Computed values

crystal; system; theory; remark; ΔE of reaction with adsorbates at infinite separation [eV]
HF* → F* + H* on F-precovered Mo(110) (10.7 F atoms/nm²); 1.12 nm² cell; optB88-vdW//rev-vdW-DF2; "not checked against measurements; an adsorbed state may be short-lived; the layer rearranges into a higher form than its reference, and a lower one may exist; the layer has a lower arrangement that the search missed"; -1.17
decomposition of surface-bound HCOO to surface-bound CO2 and hydrogen adatom on Ru(10-11); -; r2SCAN+rVV10//rev-vdW-DF2; not checked against measurements; -0.23